First-principles data

At the DFT-r2SCAN level, the (001) surface of AcHg2O (P21/m) shows a vacuum work function of 3.5 eV.

At the DFT-r2SCAN level, the RuTa₄(100) surface (No. 87) shows a vacuum work function of 3.8 eV.